DFT results

Formula  Symmetry  Case  Functional  Remark  Result
monoclinic HfO2  P21/c  S on O's site, on the O site with 3 Hf neighbours at a mean 2.08 Å, net spin 1 μB at charge +3 and 0 μB at charge +2  HSE06  it has rearranged away from the named sites; one charge is never the lowest (negative U); such values missed their lab check  relaxation energy (charge +3, from the geometry of charge +2) 1.16 eV; Huang Rhys factor (charge +3, from the geometry of charge +2) 28; effective phonon energy (charge +3, along the +3/+2 configuration coordinate) 36 meV; relaxation energy (charge +2, from the geometry of charge +3) 1.49 eV; Huang Rhys factor (charge +2, from the geometry of charge +3) 47; effective phonon energy (charge +2, along the +3/+2 configuration coordinate) 28 meV
monoclinic IGZO  P2/m, No. 10  nearest-neighbor N_O–V_O pair, ordered cation sublattice, sites O(2 Ga + 2 Zn, d̄ = 2.03 Å) and O(3 In + 1 Zn, d̄ = 2.12 Å), M = 0 μB at q = +3 and 1 μB at q = +2  HSE06  one charge is never the lowest (negative U); a lower electronic state was found; the pair isn't bound at some charges; an unsure charge correction; such values missed their lab check  relaxation energy (charge +3, from the geometry of charge +2) 2.06 eV
4H-silicon carbide  -  Tiᵢ, spin magnetic moments of 2 and 3 μB in charge states +2 and +1, respectively  r2SCAN  such values missed their lab check  relaxation energy (charge +2, from the geometry of charge +1) 0.35 eV; Huang Rhys factor (charge +2, from the geometry of charge +1) 5.1; effective phonon energy (charge +2, along the +2/+1 configuration coordinate) 59 meV; relaxation energy (charge +1, from the geometry of charge +2) 0.31 eV; Huang Rhys factor (charge +1, from the geometry of charge +2) 4.6; effective phonon energy (charge +1, along the +2/+1 configuration coordinate) 58 meV
diamond cubic silicon  Fd-3m, No. 227  nearest-neighbor Zn_Si–V_Si pair, spin magnetic moments of 1 and 2 μB in charge states -1 and -2, respectively, metastable in charge state -2  HSE06  it has rearranged away from the named sites; the spin is unsure; such values missed their lab check  relaxation energy (charge -1, from the geometry of charge -2) 0.04 eV; Huang Rhys factor (charge -1, from the geometry of charge -2) 1.7; effective phonon energy (charge -1, along the -1/-2 configuration coordinate) 21 meV; relaxation energy (charge -2, from the geometry of charge -1) 0.04 eV; Huang Rhys factor (charge -2, from the geometry of charge -1) 1.9; effective phonon energy (charge -2, along the -1/-2 configuration coordinate) 22 meV
wurtzite gallium(III) nitride  -  Si_N, spin magnetic moments of 0 and 1 μB in charge states +5 and +4, respectively  HISS  it has rearranged away from the named sites; one charge is never the lowest (negative U); the same atoms are lower as another defect; an unsure charge correction; such values missed their lab check  relaxation energy (charge +5, from the geometry of charge +4) 0.80 eV; Huang Rhys factor (charge +5, from the geometry of charge +4) 32; effective phonon energy (charge +5, along the +5/+4 configuration coordinate) 22 meV; relaxation energy (charge +4, from the geometry of charge +5) 1.23 eV; Huang Rhys factor (charge +4, from the geometry of charge +5) 47; effective phonon energy (charge +4, along the +5/+4 configuration coordinate) 24 meV
beta-Si3N4  P63/m  interstitial Fe, net spin 3 μB at charge +1 and 2 μB at charge 0  HSE06  such values missed their lab check  relaxation energy (charge +1, from the geometry of charge 0) 0.54 eV; Huang Rhys factor (charge +1, from the geometry of charge 0) 6.1; effective phonon energy (charge +1, along the +1/0 configuration coordinate) 74 meV; relaxation energy (charge 0, from the geometry of charge +1) 0.51 eV; Huang Rhys factor (charge 0, from the geometry of charge +1) 5.9; effective phonon energy (charge 0, along the +1/0 configuration coordinate) 71 meV
α-aluminium oxide  -  Ruᵢ, spin magnetic moments of 1 and 2 μB in charge states +1 and 0, respectively  DD-r2SCAN  the spin is unsure; such values missed their lab check  relaxation energy (charge +1, from the geometry of charge 0) 1.67 eV; Huang Rhys factor (charge +1, from the geometry of charge 0) 23; effective phonon energy (charge +1, along the +1/0 configuration coordinate) 67 meV; relaxation energy (charge 0, from the geometry of charge +1) 1.73 eV; Huang Rhys factor (charge 0, from the geometry of charge +1) 24; effective phonon energy (charge 0, along the +1/0 configuration coordinate) 64 meV
monoclinic gallia  -  Gaᵢ, spin magnetic moments of 0 and 1 μB in charge states +3 and +2, respectively  DD-r2SCAN  one charge is never the lowest (negative U); from an extrapolated curve; such values missed their lab check  relaxation energy (charge +2, from the geometry of charge +3) 1.45 eV; Huang Rhys factor (charge +2, from the geometry of charge +3) 34